DFT results

[SevenNet-l3i5 (machine-learned potential)] V2NbMoC3 (space group No. 160): C44 = 56.00 GPa, Poisson's ratio ν_H in the Hill approximation = 0.360, v_L (polycrystal) = 6.609 km s⁻¹, speed of sound (shear waves, polycrystal) = 3.091 km s⁻¹, Debye temperature from elastic constants = 464.8 K
[HSE06] Na2Cu2ZrO4 (space group No. 12): average volume per atom = 13.1 A^3/atom
[HSE06] MgHgS2 (space group No. 12): computed minimum direct band gap = 3.160 eV
[r²SCAN] Sc4InN5 (space group No. 87): formation energy from the elements = -1.74 eV atom⁻¹
[r2SCAN+rVV10] MgZn5CdO7 (space group No. 8): average volume per atom = 12.2 A^3/atom
[HSE06] α-SnTe: computed minimum direct band gap = 0.514 eV [experiment: SnTe (rock-salt, Fm-3m): band gap 0.3 eV (0 K, direct)]
[PET-OMat-S (machine-learned potential)] MgTiF6 (space group No. 148) (remark: doubtful: this method may have relaxed the cell to another structure than the given one): average lattice thermal conductivity at 300 K = 3.593 W/(m K), phonon thermal conductivity perpendicular to the c-axis at 300 K = 3.528 W/(m K), c-axis component of the lattice thermal conductivity tensor at 300 K = 3.724 W/(m K), direction-averaged lattice contribution to the thermal conductivity at 300 K with every element isotopically pure = 3.607 W/(m K)
[HSE06] KLaTe2 (space group No. 166) (remark: doubtful: it includes the strain energy of another functional's geometry): formation energy from the elements = -1.71 eV atom⁻¹
[AM05] IrAlS (space group No. 31): hole conductivity effective mass (directional harmonic mean) = 0.440 m_0
[PBEsol+DMFT] VSe (space group No. 194), -2.4% equibiaxial strain in (0001) (remark: not the ground state): maximum long-time d-shell magnetic moment in the paramagnetic phase = 2.935 Bohr magnetons, highest instantaneous on-site magnetic moment of the d electrons = 3.091 Bohr magnetons
[GGA-PBEsol] MgSc2C (space group No. 166), with the lattice vectors of MgSc2O (remark: without LO-TO splitting): maximum zone-center phonon frequency (no LO-TO splitting) = 524 cm-1
[optB88-vdW] ZrWS3Te (space group No. 156): formation energy from the elements = -0.95 eV atom⁻¹
[GGA-PBEsol] HfZrCr2Mo2 (space group No. 44): computed bandgap = 0.00 eV
[PET-OMAD-S (machine-learned potential)] MoAlSb (space group No. 107): formation energy from the elements = -0.16 eV atom⁻¹
[HSE06] HfCuPd3Zn (space group No. 160), with the lattice vectors of HfMn3CuZn (remark: without LO-TO splitting): maximum zone-center phonon frequency (no LO-TO splitting) = 541 cm-1
[SCAN+rVV10] Nb2CSe2 (space group No. 166): formation energy from the elements = -0.88 eV atom⁻¹
[r2SCAN+D4] InGaS2 (space group No. 160): CBM effective mass = 0.20 m_0
[HSE06] LiK2BiBr6 (space group No. 148), with the lattice vectors of LiK2BiCl6: computed bandgap = 4.04 eV
[GGA-PBEsol] CsKS (space group No. 166): CBM effective mass = 0.35 m_0
[GGA-PBEsol] In4AlN5 (space group No. 44): speed of sound (shear waves, polycrystal) = 3.100 km s⁻¹, Debye temperature from elastic constants = 425.1 K
[r²SCAN] TiNbFe (space group No. 74): average volume per atom = 15.3 A^3/atom
[MEAM (force field)] FeCo4Mn (space group P6/mmm), -2.4% uniaxial strain along [0001]: average volume per atom = 11.2 A^3/atom
[r²SCAN] NiSn (space group No. 194), under uniaxial strain of +1.5% in the [0001] direction: strain averaged over the two transverse directions = -0.487 %
[r²SCAN] Ti2MoZr6N3 (space group No. 12), under uniaxial strain of -3% in the [010] direction: minimum optical phonon frequency ω_min at the Γ point (imaginary modes negative) = 82.58 cm-1
[r2SCAN+SOC] SrPt2ZnGa (space group I-4m2): formation energy from the elements = -0.80 eV atom⁻¹
[r²SCAN] Ga3Al2N4P (space group No. 160): minimum optical phonon frequency ω_min at the Γ point (imaginary modes negative) = 72.38 cm-1
[HSE06] Al2S3 (space group No. 60), with the lattice vectors of Ga2S3: minimum optical phonon frequency ω_min at the Γ point (imaginary modes negative) = 110.4 cm-1
[r²SCAN] Pb2Sn2SSe3 (space group No. 25), under uniaxial strain of +1.5% in the [010] direction (remark: without LO-TO splitting): maximum zone-center phonon frequency (no LO-TO splitting) = 196 cm-1
[r²SCAN] Pb5S3Se2 (space group No. 12) (remark: doubtful): CBM effective mass = 0.16 m_0
[GGA-PBEsol] Al4N3P (space group No. 6): K_0 = 153 GPa
[r2SCAN+D3(BJ)-ATM] CaGaAsO (space group No. 186): minimum optical phonon frequency ω_min at the Γ point (imaginary modes negative) = 59.57 cm-1, mean high-frequency relative permittivity = 6.884, static refractive index n(0) averaged over directions = 2.624, birefringence Δn (n_e − n_o) = -0.566
[HSE06] Ti2RhZn (space group No. 225): DOS within ~0.2 eV of E_F = 0.810 states/eV per atom, average v_F = 3.101 10⁵ m/s